Calculations on rhombohedral ordered YInAl1.5Ga0.5O6 (R3, No. 146) with SevenNet-l3i5+D3(BJ) (machine-learned potential) yield a formation energy from the elements of -2.60 eV per atom.
Calculations on a neutral oxygen vacancy (VO) (site 4 of 6) in orthorhombic ordered Hf0.25Zr0.75O2 (Amm2, No. 38) (24-atom supercell) with DFT-PBEsol yield a calculated max. energy gap near E_F of 2.921 eV and a calculated energy separation between the highest filled and lowest empty states of 0.966 eV.
Calculations on a neutral vanadium vacancy (Vac_V) in tetragonal scheelite BiVO4 (I41/a, No. 88) (24-atom supercell) with DFT-PBEsol yield a calculated energy separation between the highest filled and lowest empty states of 0.000 eV.
With DFT-PBEsol, we obtain for a neutral oxygen vacancy (VO) (site 1 of 2) in hexagonal LiO (P-62m, No. 189) (36-atom cell, Li-rich growth conditions) a ΔE_f of -2.30 eV.